According to band alignment in G0W0 (on r2SCAN's bands), the (0 0 1) surface plane of AsSe2 in C2, monoclinic has an ionisation potential of the most stable crystal face from one-shot GW of 5.94 eV and an electron affinity χ at the G_0W_0 level of 3.98 eV.
At the r2SCAN+U level, Zn7Ni8VO16 in R-3m shows a ρ_calc of 6.75 g cm⁻³ and an energy relative to the most stable decomposition products of 92 meV per atom.